Calculations on Hf₂NbCN₂ (P3m1) with DFT (PBEsol) yield an electronic density of states near the Fermi level (within about 0.2 eV) of 0.290 states/eV per atom, a Hill shear modulus of 183.4 GPa, a polycrystalline Young's modulus (Hill) of 452.3 GPa, a C11 of 515.6 GPa, a C12 of 143.6 GPa and a C13 of 187.3 GPa.